DFT results

| Crystal | Symmetry | Case | Method | Remark | Mean electron effective mass [m_e] |
|---|---|---|---|---|---|
| ordered W0.5Mo0.5Se2 | P-6m2 | - | TASK | - | 0.54 |
| SnZnBr6 | - | sheet | PW91 | doubtful | 1.02 |
| Sn3SiO8 | C2/m | - | LDA (VWN) | - | 0.23 |
| ordered Ge1.5Si1.5N4 | P-6 | - | AM05 | - | 0.37 |
| HfSi3C4 | P3m1 | - | r²SCAN | - | 0.45 |
| MgGeN2 | P21/c | -1% biaxial strain in the (010) plane | PBEsol | - | 0.25 |
| MoSeS | P-6m2 | -0.75% equibiaxial strain in (0001) | LDA | - | 0.61 |
| ordered SnS1.5Se0.5 | Imm2 | uniaxially strained by +2.4% along [100] | r²SCAN | - | 0.41 |